Compound & Case & Functional & Remark & Site-averaged aa component of the Hf Born effective charge tensor [e] & bb component of the Born effective charge tensor averaged over Hf sites [e] & Site-averaged BEC of Hf along c [e] & Site-averaged aa component of the Ti Born effective charge tensor [e] & bb component of the Born effective charge tensor averaged over Ti sites [e] & Site-averaged BEC of Ti along c [e] \\
\hline
anatase TiO$_{2}$:Hf (3 Hf_Ti per 8 f.u.) & one quasi-random cell, stress-free, space group P2, the ideal anatase cell's axes a ≤ b & PBEsol on r²SCAN+rVV10 geometries & not checked against measurements & 5.89 & 5.89 & 5.36 & 6.11 & 6.11 & 5.32 \\
SrTiO$_{3}$–CaHfO$_{3}$ perovskite superlattice with (111) orientation & 1 and 1 cation planes in turn, stress-free, space group Pc, pseudocubic axes a ≤ b ≤ c & PBEsol on r²SCAN+rVV10 geometries & not checked against measurements & 6.27 & 6.25 & 6.25 & 6.33 & 6.30 & 6.30 \\